Computed values

Task: estimate the PET-OMat-S (machine-learned potential) result for HfZrO4 [I41/a] (+2.4% uniaxial strain along [001], other dimensions held).
Answer: strain energy per atom 4.983 meV atom⁻¹ and σ (uniaxial, tension positive) 5.507 GPa

Q: What does PBEsol give for orthorhombic MgPb2Se2Te [Imm2, orthorhombic] (under biaxial strain of -1.5% in the (010) plane)?
A: The strain energy per atom is 6.028 meV atom⁻¹ and the mean in-plane stress σ_∥ (positive = tensile) is -2.391 GPa.